DFT results

Ge2 Mn1 Ti1 Y1 (I-4m2) by DFT (r2SCAN) → minimum Ge–Ge interatomic distance 2.53 Å, minimum Mn–Ge interatomic distance 2.57 Å, minimum Ti–Ge interatomic distance 2.57 Å, minimum Y–Ge interatomic distance 3.12 Å
N4 Pa2 Sr1 (Cmcm) by DFT (r2SCAN) → minimum Pa–N interatomic distance 2.17 Å, minimum Sr–N interatomic distance 2.57 Å
P5 Pd12 (I4/m) by DFT (r2SCAN) → minimum Pd–P interatomic distance 2.37 Å
SrEu2Al2Ge4 (C2/m) by DFT (r2SCAN) → minimum Al–Ge interatomic distance 2.52 Å, minimum Ge–Ge interatomic distance 2.60 Å, minimum Eu–Ge interatomic distance 3.04 Å, minimum Sr–Ge interatomic distance 3.22 Å
Mn11 O16 Zn1 (C222) by r2SCAN+U → minimum Mn–O interatomic distance 1.92 Å, minimum Zn–O interatomic distance 1.98 Å
Ca1 F8 Mg2 Sr1 (I-4) by DFT (r2SCAN) → minimum Mg–F interatomic distance 1.90 Å, minimum Ca–F interatomic distance 2.36 Å, minimum Sr–F interatomic distance 2.44 Å
Al7 Pd3 (Im-3m) by DFT (r2SCAN) → minimum Pd–Al interatomic distance 2.55 Å
Cu1 P2 S6 V1 (P1) by r2SCAN+rVV10 → minimum P–S interatomic distance 2.01 Å, minimum Cu–S interatomic distance 2.20 Å, minimum V–S interatomic distance 2.34 Å
Au2 Ge1 Te1 (R-3m) by DFT (r2SCAN) → minimum Au–Ge interatomic distance 2.68 Å, minimum Au–Te interatomic distance 2.90 Å
B1 Pt2 (Pnnm) by DFT (r2SCAN) → minimum Pt–B interatomic distance 2.16 Å
Pd1 Rh1 Sb1 Sn1 Sr1 (P4/nmm) by DFT (r2SCAN) → minimum Rh–Sb interatomic distance 2.58 Å, minimum Rh–Sn interatomic distance 2.66 Å, minimum Pd–Sb interatomic distance 2.71 Å, minimum Sr–Pd interatomic distance 3.46 Å
B4 Mn1 U1 (Pbam) by DFT (r2SCAN) → minimum B–B interatomic distance 1.69 Å, minimum Mn–B interatomic distance 2.24 Å, minimum U–B interatomic distance 2.60 Å
Na3 O6 Sc1 Tm2 (C2/m) by DFT (r2SCAN) → minimum Sc–O interatomic distance 2.15 Å, minimum Tm–O interatomic distance 2.23 Å, minimum Na–O interatomic distance 2.43 Å
Bi1 Ce3 K4 Se8 (R-3m) by r2SCAN+rVV10 → minimum Bi–Se interatomic distance 2.97 Å, minimum Ce–Se interatomic distance 2.98 Å, minimum K–Se interatomic distance 3.30 Å
Ag3 Ca2 Mg5 (Cmc21) by DFT (r2SCAN) → minimum Mg–Ag interatomic distance 2.76 Å, minimum Ca–Ag interatomic distance 3.05 Å
La2 Si6 Zn3 (Cmcm) by DFT (r2SCAN) → minimum Si–Si interatomic distance 2.36 Å, minimum Zn–Si interatomic distance 2.55 Å, minimum La–Si interatomic distance 3.14 Å